r2SCAN meta-GGA predicts that Ru2NbO6 (Pmmn) (remark: the magnetic order is undecided) has a net magnetization of 0.0 μB/atom.

r2SCAN+rVV10 gives MgZn4O5 (I-4) a net magnetization of 0.0 μB/atom.

r2SCAN meta-GGA predicts that LaSc12Zr3N16 (I4/mmm) has a net magnetization of 0.0 μB/atom.

r2SCAN+U gives PbCu7W8O32 (P1) a net magnetization of 0.0 μB/atom.

r2SCAN meta-GGA predicts that PtGe4 (Ccce) has a net magnetization of 0.0 μB/atom.

r2SCAN meta-GGA predicts that Li2MgPd2 (P-3m1) has a net magnetization of 0.0 μB/atom.

r2SCAN+rVV10 predicts that WONH (P3m1) has a net magnetization of 0.0 μB/atom.

r2SCAN meta-GGA gives Li7V8B18F2 (P-3m1) a net magnetization of 0.0 μB/atom.

r2SCAN meta-GGA predicts that FePt2Hg (P4/mmm) has a net magnetization of 0.0 μB/atom.

r2SCAN+U predicts that AlWO4 (P21/c) has a net magnetization of 0.0 μB/atom.

r2SCAN meta-GGA gives Yb2C (P-3m1) (remark: the magnetic order is undecided) a net magnetization of 0.0 μB/atom.

DFT (PBEsol) gives HfNbC2 (P4/nmm) a net magnetization of 0.0 μB/atom.

r2SCAN meta-GGA predicts that Sr5Pb3F (I4/mcm) has a net magnetization of 0.1 μB/atom.

r2SCAN meta-GGA predicts that NaLiCa2Lu2Si2O8F4 (I41/acd) has a net magnetization of 0.0 μB/atom.

r2SCAN+D4 gives NbMoTe4 (Pmn21) a net magnetization of 0.0 μB/atom.

r2SCANh predicts that Ag15B16AtO32 (P1) has a net magnetization of 0.0 μB/atom.

r2SCAN meta-GGA gives Ca2RuNbO6 (P21/c) a net magnetization of 0.1 μB/atom.

r2SCAN+rVV10 gives Be18Hf18TiTe18 (Pmm2) a net magnetization of 0.0 μB/atom.

r2SCAN meta-GGA gives In6W2TeO18 (P321) a net magnetization of 0.0 μB/atom.

r2SCAN meta-GGA gives CuSi4P3 (Cm) a net magnetization of 0.0 μB/atom.

r2SCAN meta-GGA gives ZnAl2GeAs4 (I-42m) a net magnetization of 0.0 μB/atom.

r2SCANh gives Na4RuIr3Si4 (P-42m) a net magnetization of 0.0 μB/atom.

PBE0 predicts that Ca2Sc2O5 (Cmcm) has a net magnetization of 0.0 μB/atom.

r2SCAN+D4 predicts that Sb2Te3 (P21/m) has a net magnetization of 0.0 μB/atom.

r2SCAN meta-GGA gives BiAsO3 (P21/c) a net magnetization of 0.0 μB/atom.

r2SCAN meta-GGA gives kesterite copper zinc silicon selenide a net magnetization of 0.0 μB/atom.

r2SCAN+rVV10 gives Ba8Si2Te7 (P2/c) a net magnetization of 0.0 μB/atom.

r2SCAN meta-GGA gives SrZnGaO (P4/nmm) a net magnetization of 0.0 μB/atom.

r2SCAN meta-GGA gives Tb2MgS4 (Fd-3m) (remark: 4f moments left out) a net magnetization of 0.0 μB/atom.

rev-vdW-DF2 gives zinc sulfide (Cmcm) a net magnetization of 0.0 μB/atom.

r2SCAN meta-GGA predicts that YBi2Cu3O3Se3 (Pmmn) has a net magnetization of 0.0 μB/atom.

r2SCAN+U predicts that TlPbY15Ni15O56 (R-3m) has a net magnetization of 0.0 μB/atom.